Calculated properties

MoNi in P4/mmm by r2SCAN meta-GGA → volume per atom 12.9 Å3/atom
RbK3N4F2 in Cm by DFT-LDA → density of states N(E) averaged over approximately E<sub>F</sub> ± 0.2 eV 0.421 states/eV per atom
In4SbN3 in P-43m by GGA-PBEsol → crystallographic density D<sub>x</sub> 6.674 g cm⁻³, mean NN distance 2.292 Å, lattice parameter a 5.372 Å, average bond length from Sb to its 4 closest atoms 2.630 Å, average bond length from N to its 4 closest atoms 2.243 Å
InAcLi<sub>2</sub>Se<sub>3</sub>S in Cm by LDA+SOC → theoretical lowest direct band-gap energy E<sub>dir</sub> 2.200 eV
ZnCuHf<sub>4</sub> in P4/mmm by HSE06 hybrid DFT (remark: without LO-TO splitting) → maximum zone-center phonon frequency (no LO-TO splitting) 173 cm⁻¹
IrPt2Zn in P4/mmm by PET-MAD-S 1.6 (machine-learned potential) → bulk modulus K 228 GPa
HgFe<sub>2</sub>Y<sub>3</sub> in P4/mmm by TASK (remark: not the ground state) → density of states N(E) averaged over approximately E<sub>F</sub> ± 0.2 eV 1.186 states/eV per atom, degree of spin polarisation around E<sub>F</sub> -53.94 %, maximum local spin moment 2.757 μ_B
GaBNP in P3m1, pressure: 4 GPa by r2SCAN-L → volume per atom 11.6 Å3/atom
B<sub>2</sub>Al<sub>4</sub>AsSb<sub>5</sub> in P3m1, shear strain of +6.75% between the [0001] and [1-100] directions by r2SCAN meta-GGA → strain energy per atom 11.83 meV atom⁻¹, shear stress τ 2.252 GPa
TiN in P-6m2 by MACE-MPA-0 (machine-learned potential) → minimum optical phonon frequency ω<sub>min</sub> at the Γ point (imaginary modes negative) 420.0 cm⁻¹
K<sub>4</sub>H<sub>2</sub>ClBr in P2/m, pressure: 4 GPa by evGW0@r2SCAN → theoretical band gap 7.35 eV
MnSiO3 in R-3, +1.6% biaxial strain in the (0001) plane, other dimensions held by HISS → theoretical lowest direct band-gap energy E<sub>dir</sub> 6.562 eV, maximum local spin moment 4.376 μ_B, strain energy per atom 8.741 meV atom⁻¹, mean in-plane stress σ<sub>∥</sub> (positive = tensile) 9.086 GPa